DFT results

compound & symmetry & case & functional & remark & result \\
\hline
Ru3Co4Ni & Amm2 & - & revPBE & - & density of states within about 0.2 eV of the Fermi level 1.119 states/eV per atom; spin polarisation near the Fermi level -2.12 %; largest spin moment on one atom 1.472 μB \\
HfSe₂ (hafnium diselenide) & P3̄m1 & with the lattice vectors of HfS₂ & LDA & - & density of states within about 0.2 eV of the Fermi level 0.135 states/eV per atom \\
CuZr & Cm & - & PBE & - & density of states within about 0.2 eV of the Fermi level 1.059 states/eV per atom; energy relative to the CsCl type structure -24.87 meV/atom \\
tetragonal dimolybdenum nitride & - & - & PBE & - & density of states within about 0.2 eV of the Fermi level 0.706 states/eV per atom \\
V₂RuFe & P4/mmm & +1.6% equibiaxial strain in (100) & PBEsol & - & density of states within about 0.2 eV of the Fermi level 1.204 states/eV per atom; spin polarisation near the Fermi level 43.71 %; largest spin moment on one atom 1.330 μB; energy relative to the unstrained cell 6.146 meV/atom; mean in-plane stress, positive in tension 5.418 GPa \\
PbMgSe2 & P-6m2 & - & LDA & doubtful & density of states within about 0.2 eV of the Fermi level 0.121 states/eV per atom \\
TiWC & P3m1 & P = 5 GPa & PBE & - & density of states within about 0.2 eV of the Fermi level 0.321 states/eV per atom; mean Fermi velocity 2.201 10⁵ m/s \\
TiSnAs₂Te₂ & Imm2 & - & r²SCAN+rVV10 & - & density of states within about 0.2 eV of the Fermi level 0.544 states/eV per atom \\